r²SCAN+U gives InVMo2O8 (space group P-3m1) an electron effective mass of 22.00 m_e.
r2SCAN predicts that NaAc4AuO8 (space group Cmmm) has an electron effective mass of 0.85 m_e.
r²SCAN+rVV10 predicts that Cs5NbS4Br2 (space group Amm2) has an electron effective mass of 2.10 m_e.
r2SCAN gives Tl3V5O14 (space group P31m) an electron effective mass of 2.20 m_e.
r²SCAN+rVV10 predicts that RbSeBr3 (space group P1) has an electron effective mass of 0.91 m_e.
r²SCAN+U predicts that Ba2CoO4 (space group Cmcm) has an electron effective mass of 8.40 m_e.
r²SCAN+rVV10 gives C6H21BN3P (space group Cc) an electron effective mass of 1.00 m_e.
r²SCAN+rVV10 gives SrCaBiI (space group R-3m) an electron effective mass of 1.10 m_e.
r2SCAN gives CaAg2TiF8 (space group P2/m) an electron effective mass of 28.00 m_e.
r²SCAN+U+rVV10 predicts that BeCoI4 (space group I-4) has an electron effective mass of 12.00 m_e.
r²SCAN+U gives CsTiP2O7 (space group P21/c) an electron effective mass of 9.40 m_e.
r2SCAN gives LiH3F4 (space group R-3c) an electron effective mass of 0.62 m_e.
r2SCAN gives YTiIrO6 (space group C2/c) an electron effective mass of 6.90 m_e.
r²SCAN+rVV10 gives Tl3OBr (space group P63/mmc) an electron effective mass of 0.28 m_e.
r2SCAN gives monoclinic LaNbO4 an electron effective mass of 1.80 m_e.
r2SCAN gives Tl2VTe3O12 (space group R-3m) an electron effective mass of 1.50 m_e.
r²SCAN+rVV10 predicts that In2GaPuI6 (space group R3) has an electron effective mass of 9.90 m_e.
r²SCAN+U+rVV10 predicts that C7H13FeNO9 (space group P-1) has an electron effective mass of 4.40 m_e.
r2SCAN gives LiHgPS4 (space group I-4) an electron effective mass of 0.57 m_e.
r²SCAN+rVV10 predicts that Cs2SnTeS2 (space group C2/m) has an electron effective mass of 0.76 m_e.
r²SCAN+rVV10 gives Mg2PbBi2 (space group P-3m1) an electron effective mass of 0.10 m_e.
r2SCAN predicts that HfNiGe (space group F-43m) has an electron effective mass of 0.64 m_e.
r2SCAN gives NaPbVO5 (space group C2/c) an electron effective mass of 0.94 m_e.
r2SCAN predicts that Mg3HfZr2N6 (space group C2/m) has an electron effective mass of 0.39 m_e.
r²SCAN+U+rVV10 predicts that Hg2NiF8 (space group C2/m) has an electron effective mass of 2.10 m_e.
r²SCAN+rVV10 gives C5H3CuIN3S (space group P21/c) an electron effective mass of 7.00 m_e.
r²SCAN+U predicts that BiVO3 (space group P21/c) has an electron effective mass of 5.50 m_e.
r2SCAN gives KRhF6 (space group R-3) an electron effective mass of 40.00 m_e.
r2SCAN gives CaLaON (space group Pmma) an electron effective mass of 0.69 m_e.
r2SCAN predicts that FeGeOSe (space group P212121) has an electron effective mass of 0.95 m_e.
r²SCAN+U+rVV10 gives C6H18Mn2O16 (space group P-1) an electron effective mass of 11.00 m_e.
r²SCAN+rVV10 predicts that C20H16Br2 (space group P-1) has an electron effective mass of 1.70 m_e.